Calculated properties

At the r2SCAN meta-GGA level, the Cu-Ti pair (Cu on Al's site and Ti on Al's site) in Al (space group Fm-3m) (108-site cell, d_pair = 4.03 Å, site-to-site distance 3.99 Å, 4 host neighbors in common) shows a minimum Ti-Al distance of 2.80 angstrom and an off-center displacement of Ti of 0.00 angstrom. According to r²SCAN-D4//ωB97X-D3(BJ), the gas-phase ion-pair formation e⁻ + SnCl(OEt) → SnCl⁻ + OEt⁺ (rearranged) + e⁻ (remark: not checked against measurements) has a thermochemical threshold at 0 K of 8.28 eV. According to CCSD(T)//ωB97X-D3(BJ), the gas-phase dissociative electron attachment e⁻ + Sn(O)Me → SnO⁻ + CH3 (remark: not checked against measurements) has a thermochemical threshold at 0 K of -0.22 eV. At the rev-vdW-DF2//r²SCAN+rVV10 level, the reaction Hf(NMe2)4 → C8H23HfN4* + H* (by C-H scission; Hf(NMe2)4 = tetrakis(dimethylamido)hafnium) at a full inhibitor layer of 1-octanethiol (bound by OctSH → C8H17S* + ½ H2; 6.1 per nm²) on clean copper (111) surface (1.48 nm² periodic slab model) (remark: not checked against measurements; a structure isn't fully relaxed; a surface atom is drawn up, over an unknown barrier; from a constrained structure, not a true saddle; its electronic state is in doubt) shows a saddle-point energy relative to the isolated reactants of 3.97 eV and an activation barrier from the adsorbed state of 4.42 eV. According to transition-state theory on optB88-vdW//r²SCAN+rVV10, the reaction MoCl5 → MoCl4* + Cl* at a full inhibitor layer of ethanol (bound by EtOH → C2H5O* + ½ H2; 5.7 per nm²), less one molecule per cell, on clean ruthenium (0001) surface (1.57 nm² supercell, gas pressure 10 Pa) (remark: not checked against measurements; an unconfirmed saddle; the inhibitors move aside, over an unknown barrier; with estimated vibrations) has an Arrhenius E_a of the reaction from the adsorbed state at 400 °C of 0.60 eV, a common logarithm of the forward reaction rate coefficient (per second, from the adsorbed state) at 400 °C of 8.7, a log10 of the reverse rate constant in s⁻¹ at 400 °C of 12.5 and a log10(forward TOF / s⁻¹) at 400 °C, without the back reaction of 4.1. According to DD-PBE0 on HSE06 geometries, Fe on Hf's site in monoclinic HfO2 (space group P21/c) (charge +1, spin 5/2, about C1 symmetry, nucleus: Fe with 6 O at 1.80 to 2.21 Å, part of the defect and with the most spin) has an atomic spin population (Voronoi partitioning) of 3.646 electrons. At the LAK on r²SCAN geometries level, an In atom (neighbours O at 2.08, 2.11, 2.14, 2.15 and 2.23 Å; nearest metal Ga at 3.08 Å; 2.6 Å from the defect) at an O vacancy (charge +1; the missing O was bonded to 3 In and 1 Ga; nearest metals Ga at 1.9 Å, In at 2.3 Å, In at 2.6 Å, In at 2.6 Å and Ga at 3.2 Å) in amorphous In-Ga-Zn oxide (In:Ga:Zn = 1:4:1) (remark: a learned potential made the glass; this form is never the stable one in HSE06) shows a s-channel spin population in the atom's projector augmented-wave sphere of 0.005 electrons, a p-orbital spin population in the atom's PAW sphere of -0.001 electrons and a spin-up minus spin-down d occupation in the atom's PAW sphere of 0.000 electrons. At the HSE06 on r²SCAN geometries level, Ru_i migration in CW2 (space group P-31m) (remark: not checked against measurements; a hybrid on so coarse a k-mesh is unreliable in a metal) shows an activation energy for migration within the (001) plane of 0.77 eV. According to r²SCAN+rVV10, the clean TiN(100) surface after uptake of 2.8 Cl atoms/nm² (in-plane supercell area: 0.71 nm2) (remark: from a provisional projection) has an average Cl–Ti ICOHP of added Cl bonded to 1 Ti of -4.26 eV and an ICOBI bond index of the Cl–Ti bonds, averaged over added Cl with Ti coordination number 1 of 0.80. At the rev-vdW-DF2//r²SCAN+rVV10 level, the etch step *OH + *OH → *O + H2O(g) (H2O forming from OH and a neighbouring OH; once the site has reacted with 2 HF) on bare anatase TiO2(101) (in-plane supercell area: 1.16 nm2) (remark: not checked against measurements; the initial surface may have a lower form) shows a reaction energy to the separated products of 0.97 eV and an E_rxn to the adsorbed product state of 0.30 eV. At the DFT (PBEsol) level, the band of the Si-Cl stretch of Cl bonded to Si (mixed with the motion of the slab's own bonds; one mode per cell) at the reacting site before the step Cl* + H* → HCl(g) (at neighbouring atoms of two dimers in one row (Si-Cl and Sn-H)) on otherwise clean Si(001)-(2×1) surface (slab model with a cell area of 2.4 nm²) shows a band position (harmonic approximation) of 524 1/cm. According to LAK, Nb2OsB2 (space group P4/mnc) (r2SCAN structure) has a ρλ along the a axis at constant λ of 19.3 ×10⁻¹⁶ Ω m², a c-axis ρ₀λ figure of merit in the constant-mean-free-path approximation of 16.5 ×10⁻¹⁶ Ω m² and a resistivity-mean free path product ρλ in the constant-λ approximation (from the orientationally averaged conductivity) of 18.3 ×10⁻¹⁶ Ω m².